Within rSCAN, Li4Zn3CdAs4 [No. 215] (remark: doubtful: it includes the strain energy of another functional's geometry) is found to have an alloy formation enthalpy from the F-43m parent compounds LiCdAs and LiZnAs of 8.119 meV atom⁻¹.